Calculations on CsIBr2 [P63/mmc] with PBEsol yield a conduction-band effective mass of 0.99 m_0.
Calculations on LaRh2Si2N [I4/mmm] (+3% biaxial strain parallel to (100)) with r²SCAN yield a cell volume per atom of 16.3 Å3/atom.